First-principles data

HSE06 predicts that Mo₂NiRh (space group P4/mmm, #123) has a computed band gap of 0.00 eV.